{"compound": "gaseous RuO2Br2", "system": "name: dibromodioxoruthenium", "method": "ωB97M-V//ωB97X-D3(BJ)", "Br 4p share of the orbital emptied by vertical ionization [%]": 42, "Ru 4d share of the orbital emptied by vertical ionization [%]": 41, "O 2p share of the orbital emptied by vertical ionization [%]": 16, "root-mean-square radius of the orbital emptied by vertical ionization [Å]": 1.9}
{"compound": "gaseous IrBr4", "system": "name: iridium tetrabromide", "method": "ωB97M-V//ωB97X-D3(BJ)", "remark": "a ground state's spin is unsure; spin-contaminated", "Br 4p share of the orbital emptied by vertical ionization [%]": 51, "Ir 5d share of the orbital emptied by vertical ionization [%]": 46, "root-mean-square radius of the orbital emptied by vertical ionization [Å]": 2.0}
{"compound": "gaseous PFBr2", "system": "name: dibromofluorophosphine", "method": "ωB97M-V//ωB97X-D3(BJ)", "Br 4p share of the orbital emptied by vertical ionization [%]": 54, "P 3p share of the orbital emptied by vertical ionization [%]": 24, "P 3s share of the orbital emptied by vertical ionization [%]": 15, "F 2p share of the orbital emptied by vertical ionization [%]": 5, "root-mean-square radius of the orbital emptied by vertical ionization [Å]": 2.0}
{"compound": "gaseous BClBr2", "system": "name: dibromochloroborane", "method": "ωB97M-V//ωB97X-D3(BJ)", "Br 4p share of the orbital emptied by vertical ionization [%]": 92, "Cl 3p share of the orbital emptied by vertical ionization [%]": 8, "root-mean-square radius of the orbital emptied by vertical ionization [Å]": 2.1}
{"compound": "gaseous CHClBr2", "system": "name: dibromochloromethane", "method": "ωB97M-V//ωB97X-D3(BJ)", "Br 4p share of the orbital emptied by vertical ionization [%]": 94, "Cl 3p share of the orbital emptied by vertical ionization [%]": 6, "root-mean-square radius of the orbital emptied by vertical ionization [Å]": 2.1}
{"compound": "gaseous GeF2Br2", "system": "name: dibromodifluorogermane", "method": "ωB97M-V//ωB97X-D3(BJ)", "Br 4p share of the orbital emptied by vertical ionization [%]": 99, "root-mean-square radius of the orbital emptied by vertical ionization [Å]": 2.2}
{"compound": "gaseous SiHCl2Br", "system": "name: bromodichlorosilane", "method": "ωB97M-V//ωB97X-D3(BJ)", "Br 4p share of the orbital emptied by vertical ionization [%]": 78, "Cl 3p share of the orbital emptied by vertical ionization [%]": 21, "root-mean-square radius of the orbital emptied by vertical ionization [Å]": 1.9}
{"compound": "gaseous SiMe2Br2", "system": "name: dibromodimethylsilane", "method": "ωB97M-V//ωB97X-D3(BJ)", "Br 4p share of the orbital emptied by vertical ionization [%]": 99, "root-mean-square radius of the orbital emptied by vertical ionization [Å]": 2.2}
{"compound": "gaseous CH3Br", "system": "name: bromomethane", "method": "ωB97M-V//ωB97X-D3(BJ)", "Br 4p share of the orbital emptied by vertical ionization [%]": 93, "H 1s share of the orbital emptied by vertical ionization [%]": 5, "root-mean-square radius of the orbital emptied by vertical ionization [Å]": 1.4}
{"compound": "gaseous GeBr4", "system": "name: germanium tetrabromide", "method": "ωB97M-V//ωB97X-D3(BJ)", "Br 4p share of the orbital emptied by vertical ionization [%]": 100, "root-mean-square radius of the orbital emptied by vertical ionization [Å]": 2.3}
{"compound": "gaseous CuClBr", "system": "name: bromochlorocopper", "method": "ωB97M-V//ωB97X-D3(BJ)", "Br 4p share of the orbital emptied by vertical ionization [%]": 49, "Cl 3p share of the orbital emptied by vertical ionization [%]": 31, "Cu 3d share of the orbital emptied by vertical ionization [%]": 19, "root-mean-square radius of the orbital emptied by vertical ionization [Å]": 2.1}
{"compound": "gaseous PHBr2", "system": "name: dibromophosphine", "method": "ωB97M-V//ωB97X-D3(BJ)", "Br 4p share of the orbital emptied by vertical ionization [%]": 54, "P 3p share of the orbital emptied by vertical ionization [%]": 29, "P 3s share of the orbital emptied by vertical ionization [%]": 11, "H 1s share of the orbital emptied by vertical ionization [%]": 5, "root-mean-square radius of the orbital emptied by vertical ionization [Å]": 2.0}